At the r²SCAN on r²SCAN+rVV10 geometries level, a surface Si atom (bonded to H, Si and Ge, and to C of the adsorbate; 0.1 Å above the adsorbate-free surface's top heavy atom) beside reacted C2H2 (inserted into a surface Ge-Si bond) on dimerized (100) surface of Si$_{0.5}$Ge$_{0.5}$ with (2×1) periodicity and one hydrogen atom adsorbed on each dimer atom (coverage 0.82 × 10¹⁴ cm⁻²) (remark: one random arrangement of the alloy; other products may be lower) shows an initial-state Bader charge of Si (no core hole) of 1.44 e and a q$_{Bader}$(Si) with the core hole (hole charge included) of 0.38 e.
According to r2SCAN, Mg-doped wurtzite ZnS with Mg on 41.7% of cation sites (no applied stress, one SQS realization with cell contents Zn$_{28}$Mg$_{20}$S$_{48}$) (remark: not checked against measurements) has an electromechanical coupling coefficient k_t² of 1.6 %.
According to LC-ωPBE-D3(BJ)/SMD//B3LYP-D4 with no outer waters and a literature proton hydration energy, the ionization equilibrium [Cr(C$_6$H$_6$O$_7$)(H$_2$O)$_4$]⁺ ⇌ H⁺ + [Cr(C$_6$H$_5$O$_7$)(H$_2$O)$_3$] + H$_2$O in aqueous media (ligand, in any protonation state: citrate) (remark: the same calculation in ωB97M-V/SMD missed its lab check; the method's mean absolute error on like measurements is 4.1 log units) has an acid dissociation constant (pKa) at 25 °C of -4.9.
At the HSE06 on r²SCAN geometries level, an O atom (bonded to 2 In and 2 Zn; 3.22 Å from the defect) at an O vacancy (charge +2; the missing O was bonded to 3 In and 1 Zn; nearest metals In at 2.3 Å, In at 2.3 Å, In at 2.4 Å, Zn at 2.8 Å and Zn at 3.3 Å) in amorphous 2:1:3 indium-gallium-zinc oxide (remark: such values missed their lab check; a learned potential made the glass; the sign means little, as η is near 1) shows a ¹⁷O quadrupole coupling C_Q (eQV_zz/h) of 1.29 MHz.
According to PBE0-D3(BJ)/SMD//B3LYP-D4, F⁻ attack on a Ge(SiH$_3$)$_3$-OH cluster representing SiGe with Ge–O bond rupture in aqueous medium (explicit solvation by 3 further H2O, 1 mol dm⁻³ etchant, by an associative mechanism) (remark: this method missed its lab check) has a Gibbs free energy of the reactant complex relative to the separated reactants at 25 °C of 24.0 kJ mol⁻¹, a relative Gibbs energy of intermediate 1 (adduct, 25 °C, separated reactants = 0) of 42.8 kJ mol⁻¹, a free energy of intermediate 2 (an adduct) with respect to the isolated reactants at 25 °C of 76.0 kJ mol⁻¹ and a product-complex free energy at 25 °C, referenced to the free reactants of 83.5 kJ mol⁻¹.
At the transition-state theory on HSE06-D3(BJ)//r²SCAN+rVV10 level, the reaction GeH4(g) → GeH3* + H* (dissociative adsorption; GeH3 goes to the N atom and H to the Al atom) at two bonded surface atoms (bare Al and bare N) on clean (10$\bar{1}$0) surface of AlN (lateral cell area of 1.23 nm²) (remark: r2SCAN+rVV10 missed its lab check on barriers) shows a log₁₀ of the rate of crossing the barrier from the gas, per free site, in s⁻¹, at p = 1 Torr and T = 1100 °C of 4.0, a log₁₀ of the rate of crossing the barrier from the gas, per free site, in s⁻¹, at p = 1 Torr and T = 1350 °C of 3.9, a log₁₀ of the rate of crossing the barrier from the gas, per free site, in s⁻¹, at p = 1 Torr and T = 1600 °C of 3.9, a base-10 logarithm of the rate constant (s⁻¹) at 1100 °C, with the adsorbed state as the initial state of 11.0, a base-10 logarithm of the rate constant (s⁻¹) at 1350 °C, with the adsorbed state as the initial state of 11.2 and a base-10 logarithm of the rate constant (s⁻¹) at 1600 °C, with the adsorbed state as the initial state of 11.3.
According to HSE06 on r²SCAN+rVV10 geometries, antipolar Pbca-Hf$_{0.25}$Zr$_{0.75}$O$_2$ with 3.12% of the host cations replaced by magnesium and 1.56% of the oxygen sites left vacant to compensate (no applied stress, one SQS realization with cell contents Zr$_{24}$Hf$_7$MgO$_{63}$) (remark: not checked against measurements) has a theoretical band gap (counting any defect levels) of 5.25 eV.
At the r²SCAN+rVV10 level, Nb_3/α-cristobalite SiO$_2$(101) with 4.9 single Si–OH groups per nm² (remark: this method missed its lab check; reactions weren't searched for, so a lower one may exist) shows an energy difference E(surface bonds broken) − E(lowest intact form) of -4.22 eV.
At the r2SCAN level, an O atom (bonded to 2 In and 2 Zn; 3.69 Å from the defect) at an O vacancy with one H 2.5 Å away (charge -1; as H on metal; the missing O was bonded to 3 In; the metals nearest to the vacant site are In at 1.9 Å, In at 2.2 Å, In at 2.4 Å, In at 2.5 Å and Ga at 3.6 Å) in amorphous 5:1:6 indium-gallium-zinc oxide (remark: not checked against measurements; a learned potential made the glass; it may ionize in a larger cell; metals trap two of the electrons, and in HSE06 such forms are almost never as stable as charge +1; includes a lasting rearrangement of the glass; without the cell's charged background, about 0.2 eV higher per unit of positive charge; with the core hole its sign may differ) shows an O 1s binding energy shift without final-state effects, relative to the O average in the defect-free film of -0.21 eV and a ΔE$_B$(O 1s, initial state) with respect to the same site in the defect-free cell of -0.01 eV.
According to PBEsol, the band of the antisymmetric C-H stretch of CH3 bonded to Si (the lower in wavenumber of 2 such; 5 modes per cell) at the reacting site after the step SiMe3(NMe2) → SiMe3* + NMe2* on pristine hexagonal La$_2$O$_3$(0001) (A$_{cell}$ = 1.2 nm²) (remark: such values missed their lab check in r2SCAN+rVV10; the product may have lower forms) has an intensity-weighted band center in the harmonic approximation of 2997 cm^-1.
According to PBEsol on HSE06 geometries, Mg on the Ga site neighboring P on the N site in wurtzite GaN (P6$_3$mc) (charge 0, spin 1/2, about C3v symmetry, nucleus: Ga with 4 N at 1.91 to 1.96 Å, 3.74 Å from the atom with the most spin, mean of 6 alike) has an e²qQ/h for ⁶⁹Ga of -10.6 MHz and a net unpaired spin inside the atomic Voronoi polyhedron of -0.001 electrons.
According to r2SCAN, W segregated at the Σ7 (321)[$\bar{1}$11] symmetric tilt grain boundary in fcc Ir (most favorable segregation site, 1 solute per 0.83 nm²) has a nearest Ir neighbour distance from the W solute of 2.60 Å, a q$_{Bader}$ of the W solute of 1.36 e and a Voronoi volume V$_V$ of solute W of 13.9 Å3.
According to HSE06, Nb on the Zr site neighboring a F interstitial in monoclinic O$_2$Zr (P2$_1$/c) (charge +1, spin 1/2, about C1 symmetry, nucleus: Zr with 7 O at 2.05 to 2.28 Å, 3.03 Å from the atom with the most spin) (remark: a lower, rearranged state exists; the isotropic part is numerically unsure by about 3 MHz; the isotropic part lacks core polarization) has a ⁹¹Zr isotropic hyperfine coupling constant of 4.53 MHz.
According to HSE06, C on the O site neighboring Zn on the Al site in alpha-Al$_2$O$_3$ (R$\bar{3}$c) (charge 0, spin 1/2, about C1 symmetry, nucleus: Al with 5 O at 1.85 to 1.99 Å and 1 C at 2.04 Å, 2.04 Å from the atom with the most spin) (remark: this charge is never the stable one; the isotropic part lacks core polarization) has an isotropic hyperfine parameter a for ²⁷Al of 48.4 MHz and a ²⁷Al anisotropic hyperfine constant b (A∥ = a + 2b) of 7.12 MHz.
According to r²SCAN+rVV10, tetragonal (P42/nmc) ZrO$_2$:Ho with Ho at a cation-site fraction of 12.5% and compensating V_O at an O-site fraction of 3.12% (no applied stress, one SQS realization with cell contents Zr$_{28}$Ho$_4$O$_{62}$) has a mass density ρ of 6.444 g/cm³ and an effective frequency of the polar lattice vibrations of 242 cm^-1.
According to HSE06 ΔSCF on r²SCAN+rVV10 geometries, a Hf atom (bonded to 4 Cl, and to Si of the surface) of intact adsorbed HfCl4 on bare Si(111), with adatoms and rest atoms (2×2) (coverage 0.65 × 10¹⁴ cm⁻²) (remark: its lab check passed, but had no case like this; the real surface's full reconstruction is left out; partly dissociated, with a bond stretched by over 18%; its calibration, in a metal, may not carry over; at best metastable, as a reacted form is lower; less sure, as electrons probably drifted into a level that the hole pulls down; less sure for a transition metal in a compound) has a binding energy E$_b$ of the hafnium 4f7/2 level with respect to the vacuum level of the surface without adsorbates (calibrated to one measured line) of 21.71 eV.
At the HSE06 level, an Ag interstitial in ordered In$_{0.75}$Al$_{0.25}$As (P$\bar{4}$3m) (ordered alloy, chemical potentials referenced to the elemental phases) (remark: a lower state may be missing; not checked against measurements) shows a formation energy (E$_F$ = E$_g$/2) of 1.08 eV, a favoured charge state with the Fermi energy at the middle of the band gap of 1 e and a defect formation energy ΔH$_D$,q (q = +1, E$_F$ = E$_V$) of 0.56 eV.
At the RPBE on rescaled r²SCAN geometries level, the Br–vacancy complex in W (Pm$\bar{3}$n) (lowest-energy W site, thermal-equilibrium vacancies, p(Br$_2$) = 1 bar, no compound formed) (remark: not checked against measurements) shows a common logarithm of the equilibrium Br-to-host atom ratio in solid solution at 100 °C of -74.4, a common logarithm of the equilibrium Br-to-host atom ratio in solid solution at 400 °C of -43.1 and a common logarithm of the equilibrium Br-to-host atom ratio in solid solution at 800 °C of -28.5.
According to B3LYP-D4/C-PCM, the second intermediate in the aqueous cleavage of the Si-Ge bond of SiF3-Ge(GeH3)3 (a cluster model of SiGe) by water (3 further explicit waters, in pure water, associative path; at this point: with the bond broken and a new group on the center) has a distance between the central Si and the leaving Ge of 4.750 Å, an interatomic distance between Si and O in the new bond of 1.585 Å and an angle between the newly bound group and the leaving group at the reaction center of 61 °.
According to HSE06 on r²SCAN geometries, an O atom (bonded to 1 In, 1 Ga and 2 Zn; 2.83 Å from the defect) at an O vacancy (charge 0; the missing O was bonded to 1 In, 1 Ga and 2 Zn; nearest metals In at 1.7 Å, Zn at 1.9 Å, Zn at 2.2 Å, Ga at 2.6 Å and In at 3.6 Å) in amorphous 3:2:1 indium-gallium-zinc oxide (remark: such values missed their lab check; a learned potential made the glass; includes a lasting rearrangement of the glass) has a ¹⁷O quadrupole coupling C_Q (eQV_zz/h) of -4.44 MHz.
According to r²SCAN+rVV10//rev-vdW-DF2, the reaction AlH3(N(CH3)3)* → AlH2(N(CH3)3)* + H* on Al-terminated Al3Ta(110) precovered with 8.6 CH3O per nm² (lateral cell area: 1.4 nm²) (remark: the same calculation in rev-vdW-DF2 missed its lab check on clean surfaces' barriers; the layer has a lower arrangement that the search missed; the surface itself rearranges; the layer rearranges into a higher form than its reference, and a lower one may exist; any barrier to entering the layer is left out; only an estimate, as no saddle converged) has an E$_a$,app (from the gas-phase reactant) of 0.07 eV.
According to RPBE//rev-vdW-DF2, the reaction Mo(N(CH3)2)* → Mo(CH3NCH2)* + H* on Mo/Si-terminated tetragonal MoSi2(110) (remark: the barrier may be too low, as DFT didn't follow the whole path; the top lies below the separated reactants or products) has a forward barrier E$_a$,fwd, referenced to the adsorbed reactant of 0.70 eV.
At the rev-vdW-DF2 level, Ru(Me-amd)2(CO)2 adsorbed on Ru(0001) precovered with 23.9 B per nm² (1.59 nm² cell, Me-amd: N,N'-dimethylacetamidinate) (remark: this method missed its lab check on clean surfaces; the surface itself rearranges; the search may have missed a lower arrangement of the layer; the clean surface was searched harder than the layer; it binds differently on the clean surface) shows a coverage-induced change in adsorption energy from the clean surface (positive if weaker) of 1.80 eV.
At the optB86b-vdW on r²SCAN geometries level, Co on the Si site in Pd$_2$Si (P$\bar{6}$2m) (most stable of the symmetry-inequivalent sites, chemical-potential limits from the pure elements or the onset of spontaneous vacancies, other compounds neglected) (remark: not checked against measurements) shows a defect formation energy of dissolved Co, Pd-rich chemical potentials, bulk Co reference of 0.60 eV and a defect formation energy of dissolved Co, Si-rich chemical potentials, bulk Co reference of 2.62 eV.
According to ωB97M-V/C-PCM//B3LYP-D4, HF-mediated Si–N bond cleavage in the Si(NHSiH$_3$)$_2$(NH$_2$)-NHSiH$_3$ cluster model of SiN_x in water (explicit solvation by 3 further H2O, 1 mol dm⁻³ etchant, by an associative mechanism) (remark: this method missed its lab check) has a ΔG of adduct intermediate IM4 with respect to the separate reactants at 25 °C of -5.7 kJ mol⁻¹ and a TS4 Gibbs energy ΔG referenced to the separate reactants at 25 °C (Si–N bond rupture) of -3.2 kJ mol⁻¹.
According to PBEsol, OZn (P6$_3$mc) (wurtzite phase, under uniaxial tensile stress in the [2$\bar{1}$$\bar{1}$3] direction) (remark: not checked against measurements) has an engineering tensile strain at peak stress of 19.2 %.
According to r2SCAN, a B self-interstitial in BN (F$\bar{4}$3m) (μ$_{tot}$(q = +2) = 1 μB, μ$_{tot}$(q = +1) = 0 μB) (remark: one charge is never the lowest (negative U); such values missed their lab check) has a relaxation energy in charge state +2, from the equilibrium geometry of charge state +1 of 1.13 eV and a relaxation energy in charge state +1, from the equilibrium geometry of charge state +2 of 2.59 eV.
At the G0W0@r²SCAN + r²SCAN+rVV10 relaxation energies level, Ce on the Mo site in 3R-MoS$_2$ (remark: not converged with the cell's size; less sure for a partly filled d or f shell; a lower state may be missing; not checked against measurements) shows an acceptor level (0/−) above E$_v$ of 0.05 eV.
At the RPBE on r²SCAN geometries level, dissolved Ge in Ta2C (P-3m1) (rich limits set by the pure elements or spontaneous vacancies, ignoring other compounds) (remark: not checked against measurements) shows an activation energy for interstitial diffusion at equilibrium under Ta-rich conditions, referenced to the most stable site of 5.03 eV and an activation energy for interstitial diffusion at equilibrium under C-rich conditions, referenced to the most stable site of 5.74 eV.
At the PBE0-D3(BJ)/SMD//B3LYP-D4 with no outer waters level, the aqueous conversion of [Pb(SO4)(OH)(H2O)]⁻ (distorted trigonal pyramidal, singlet, ligand bound by 1 sulfuryl O) to [Pb(SO4)(OH)]⁻ (trigonal pyramidal, singlet, ligand bound by 2 sulfuryl O) (balanced by liquid water; ligand, in any protonation state: sulfate) (remark: not checked against measurements) shows a standard Gibbs energy change at 25 °C of -2.3 kJ mol⁻¹.
According to LAK on r²SCAN geometries, a Ga atom (bonded to 4 O; 3.65 Å from the defect) at an O vacancy holding one H (charge +1; as H on metal; the missing O was bonded to 1 Ga and 3 Zn; nearest metals Ga at 1.8 Å, Zn at 2.3 Å, Zn at 2.4 Å, Zn at 2.5 Å and Zn at 3.6 Å) in amorphous Ga-Zn-O with Ga:Zn = 1:2 (remark: such values missed their lab check; a learned potential made the glass; the sign means little, as η is near 1) has a C_Q(⁷¹Ga) of 17.6 MHz.
At the HSE06-D3(BJ) on r²SCAN+rVV10 geometries level, an antiparallel bilayer of CdCl2 on ZrSe2 sliding from AbC AcB to AbC BaC stacking (sites lettered from the bottom, anions in capitals, strained to a common lattice) (remark: not checked against measurements) shows an electrostatic potential step change (top − bottom, in vacuum) of -7.8 mV and a switchable out-of-plane polarization P_2D (half the absolute change in dipole per area) of 0.035 pC/m.